Calculated properties

Ca2AgAu [P2_1/m] | r²SCAN | orbital-resolved DOS at EF for Ca 3d (eV⁻¹ per Ca atom) 0.57 | orbital-resolved DOS at EF for Ag 4d (eV⁻¹ per Ag atom) 0.028 | orbital-resolved DOS at EF for Au 5d (eV⁻¹ per Au atom) 0.047
La5Pd5Zn2 [C2/m] | r²SCAN | orbital-resolved DOS at EF for La 5d (eV⁻¹ per La atom) 0.82 | orbital-resolved DOS at EF for La 4f (eV⁻¹ per La atom) 0.086 | orbital-resolved DOS at EF for Pd 4d (eV⁻¹ per Pd atom) 0.11 | orbital-resolved DOS at EF for Zn 3d (eV⁻¹ per Zn atom) 0.007
Rb5Pb3Br12 [P-62m] | r2SCAN+rVV10 | orbital-resolved DOS at EF for Pb 6s (eV⁻¹ per Pb atom) 0.51 | orbital-resolved DOS at EF for Pb 6p (eV⁻¹ per Pb atom) 0.005 | orbital-resolved DOS at EF for Br 4p (eV⁻¹ per Br atom) 0.55
Ba2Rh3AgSn4 [P-4m2] | r²SCAN | orbital-resolved DOS at EF for Ba 5d (eV⁻¹ per Ba atom) 0.57 | orbital-resolved DOS at EF for Rh 4d (eV⁻¹ per Rh atom) 0.73 | orbital-resolved DOS at EF for Ag 4d (eV⁻¹ per Ag atom) 0.081 | orbital-resolved DOS at EF for Sn 5s (eV⁻¹ per Sn atom) 0.052 | orbital-resolved DOS at EF for Sn 5p (eV⁻¹ per Sn atom) 0.58
TaFeZn [R-3m] | r²SCAN | orbital-resolved DOS at EF for Ta 5d (eV⁻¹ per Ta atom) 0.76 | orbital-resolved DOS at EF for Fe 3d (eV⁻¹ per Fe atom) 0.43 | orbital-resolved DOS at EF for Zn 3d (eV⁻¹ per Zn atom) 0.015
OsBe4Si [F-43m] | r²SCAN | orbital-resolved DOS at EF for Os 5d (eV⁻¹ per Os atom) 0.012 | orbital-resolved DOS at EF for Si 3p (eV⁻¹ per Si atom) 0.001
Sr2ZnIn [P4/mmm] | r²SCAN | orbital-resolved DOS at EF for Sr 4d (eV⁻¹ per Sr atom) 0.33 | orbital-resolved DOS at EF for Zn 3d (eV⁻¹ per Zn atom) 0.003 | orbital-resolved DOS at EF for In 5s (eV⁻¹ per In atom) 0.027 | orbital-resolved DOS at EF for In 5p (eV⁻¹ per In atom) 0.55
YMg3Rh4 [P4/mmm] | r²SCAN | orbital-resolved DOS at EF for Y 4d (eV⁻¹ per Y atom) 0.37 | orbital-resolved DOS at EF for Rh 4d (eV⁻¹ per Rh atom) 0.54
Ti5TaRu4 [P4/mmm] | r²SCAN | orbital-resolved DOS at EF for Ti 3d (eV⁻¹ per Ti atom) 0.51 | orbital-resolved DOS at EF for Ta 5d (eV⁻¹ per Ta atom) 0.72 | orbital-resolved DOS at EF for Ru 4d (eV⁻¹ per Ru atom) 0.14
MgSc3S4 [I4/mmm] | r²SCAN | orbital-resolved DOS at EF for Sc 3d (eV⁻¹ per Sc atom) 0.79 | orbital-resolved DOS at EF for S 3p (eV⁻¹ per S atom) 0.043
VRh6Sb [P4/mmm] | r²SCAN | orbital-resolved DOS at EF for V 3d (eV⁻¹ per V atom) 0.61 | orbital-resolved DOS at EF for Rh 4d (eV⁻¹ per Rh atom) 0.51 | orbital-resolved DOS at EF for Sb 5s (eV⁻¹ per Sb atom) 0.014 | orbital-resolved DOS at EF for Sb 5p (eV⁻¹ per Sb atom) 0.17
CoNi3Rh3 [P6_3/m] | r²SCAN | orbital-resolved DOS at EF for Co 3d (eV⁻¹ per Co atom) 0.77 | orbital-resolved DOS at EF for Ni 3d (eV⁻¹ per Ni atom) 1.09 | orbital-resolved DOS at EF for Rh 4d (eV⁻¹ per Rh atom) 0.62